Q: What does PBEsol give for diffusion of interstitial aluminum in quartz-type GeO2 (path: the lowest for long-range travel, charge +1) (remark: not checked against measurements)?
A: The migration energy is 2.22 eV, the ΔV_m (> 0 if the migration barrier rises under compression) is -30.0 Å³, the rate of change of the diffusion barrier with equibiaxial tensile strain in the (001) plane is 103 meV/%, the minimum strain derivative of the migration barrier over orientations, uniaxial stress along [100] (tensile strain positive) is 3 meV/% and the maximum strain derivative of the migration barrier over orientations, uniaxial stress along [100] (tensile strain positive) is 75 meV/%.

Task: estimate the r2SCAN result for chromium diffusion by exchange with a vacancy in RuTi (No. 221) (substitutional on the Ti site, paired with V_Ti) (remark: not checked against measurements; an upper bound; activation energies built on it missed their lab check).
Answer: migration barrier in all three dimensions 2.67 eV and peak energy of the highest impurity–vacancy exchange step, measured from the most strongly bound impurity–vacancy pair 2.55 eV

Q: What does r2SCAN give for zinc diffusion by exchange with a vacancy in Ti2AlN (No. 194) (substitutional on the Al site, paired with V_Al) (remark: not checked against measurements; activation energies built on it missed their lab check)?
A: The E_m in the (001) plane is 0.76 eV and the peak energy of the highest impurity–vacancy exchange step, measured from the most strongly bound impurity–vacancy pair is 0.70 eV.

Q: What does optB86b-vdW on r2SCAN geometries give for silicon diffusion by exchange with a vacancy in ZrB2 (No. 191) (substitutional on the Zr site, paired with V_Zr) (remark: not checked against measurements; activation energies built on it missed their lab check)?
A: The E_m in the (001) plane is 4.45 eV, the upper bound on the barrier to 3D long-range migration, E_m is 8.35 eV and the peak energy of the highest impurity–vacancy exchange step, measured from the most strongly bound impurity–vacancy pair is 4.45 eV.

Task: estimate the PBEsol on r2SCAN geometries result for diffusion of interstitial iron in TiTaN2 (No. 141) (ordered alloy) (remark: not checked against measurements).
Answer: energy barrier for migration parallel to [010] 0.64 eV, migration barrier in all three dimensions 0.64 eV and solution energy at the highest saddle point, relative to bulk Fe 6.34 eV

Task: estimate the r2SCAN result for diffusion of the pair of substitutional Cu and a vacancy on Ni sites along the Σ5 (210)[001] symmetric tilt grain boundary in CsCl-type NiAl (remark: not checked against measurements; a lower path may exist).
Answer: migration activation energy E_a,m parallel to [001] 1.88 eV, migration activation energy E_a,m parallel to [1-20] 2.32 eV, lowest activation energy for migration along the boundary minus that in the bulk -0.95 eV and migration barrier in the easiest direction minus the bulk's, plus the segregation energy -1.29 eV

Task: estimate the RPBE on r2SCAN geometries result for Li migration by the vacancy mechanism in MoC (P-6m2) (on Mo's site, paired with a vacancy of Mo) (remark: not checked against measurements; activation energies built on it missed their lab check).
Answer: E_m in the (001) plane 2.45 eV, upper bound on the barrier to 3D long-range migration, E_m 3.25 eV and peak energy of the highest impurity–vacancy exchange step, measured from the most strongly bound impurity–vacancy pair 0.84 eV

Task: estimate the PBEsol result for Sb migration by the interstitial mechanism in MgO (Fm-3m) (path: the lowest for long-range travel, charge -1) (remark: not checked against measurements).
Answer: migration energy 0.79 eV, ΔV_m (> 0 if the migration barrier rises under compression) 4.3 Å³, rate of change of the diffusion barrier with equibiaxial tensile strain in the (001) plane, lowest value over orientations -101 meV/%, biaxial strain sensitivity of the activation energy for migration, (001) plane, tension positive, signed maximum over orientations -37 meV/%, minimum strain derivative of the migration barrier over orientations, uniaxial stress along [110] (tensile strain positive) -121 meV/% and maximum strain derivative of the migration barrier over orientations, uniaxial stress along [110] (tensile strain positive) 26 meV/%

Task: estimate the optB86b-vdW on r2SCAN geometries result for Ag migration by the interstitial mechanism in Hf (P63/mmc) (remark: not checked against measurements; too small to resolve in some methods; activation energies built on it missed their lab check).
Answer: migration barrier in all three dimensions 0.10 eV

Q: What does RPBE give for diffusion of the pair of substitutional Mn and a vacancy on Ru sites along the Σ5 (310)[001] symmetric tilt grain boundary in CsCl-type RuAl (remark: not checked against measurements; a path might leave an antisite behind)?
A: The migration activation energy E_a,m parallel to [1-30] is 3.64 eV, the lowest activation energy for migration along the boundary minus that in the bulk is -0.94 eV and the migration barrier in the easiest direction minus the bulk's, plus the segregation energy is -1.93 eV.

Task: estimate the PBEsol result for Mn migration by the interstitial mechanism in alpha-Al2O3 (R-3c) (path: the lowest for long-range travel within one plane, charge +1) (remark: a change of spin could lower the barrier; not checked against measurements).
Answer: migration energy 2.87 eV

Q: What does r2SCAN give for lithium diffusion by exchange with a vacancy in TaB2 (No. 191) (substitutional on the Ta site, paired with V_Ta) (remark: not checked against measurements; the ideal crystal is unstable in this method; activation energies built on it missed their lab check)?
A: The E_m in the (001) plane is 6.17 eV, the upper bound on the barrier to 3D long-range migration, E_m is 8.66 eV and the peak energy of the highest impurity–vacancy exchange step, measured from the most strongly bound impurity–vacancy pair is 2.11 eV.

Q: What does r2SCAN give for diffusion of the pair of substitutional Mn and a vacancy on Al sites along the Σ5 (310)[001] symmetric tilt grain boundary in CsCl-type IrAl (remark: not checked against measurements)?
A: The migration activation energy E_a,m parallel to [001] is 1.31 eV.

Task: estimate the optB86b-vdW on r2SCAN geometries result for Ca migration by the vacancy mechanism in TiSi2 (Cmcm) (on Si's site, paired with a vacancy of Si, axes a < c < b) (remark: not checked against measurements; activation energies built on it missed their lab check).
Answer: energy barrier for migration parallel to [100] 1.76 eV, upper estimate of the hopping barrier for two-dimensional migration within the (010) plane 1.88 eV, upper bound on the barrier to 3D long-range migration, E_m 3.16 eV and peak energy of the highest impurity–vacancy exchange step, measured from the most strongly bound impurity–vacancy pair 1.76 eV

Task: estimate the optB86b-vdW on r2SCAN geometries result for diffusion of interstitial zinc in Ta5N6 (No. 193) (remark: not checked against measurements; a lower path may be missing; may be a little too low, as the path may rely on the cell's periodic images).
Answer: E_m in the (001) plane 3.88 eV, upper bound on the barrier to 3D long-range migration, E_m 8.06 eV and solution energy at the highest saddle point, relative to bulk Zn 6.25 eV

Q: What does optB86b-vdW on r2SCAN geometries give for cadmium diffusion by exchange with a vacancy in TiC (No. 225) (substitutional on the Ti site, paired with V_Ti) (remark: not checked against measurements; a lower path may be missing; activation energies built on it missed their lab check)?
A: The migration barrier in all three dimensions is 4.69 eV and the peak energy of the highest impurity–vacancy exchange step, measured from the most strongly bound impurity–vacancy pair is 4.47 eV.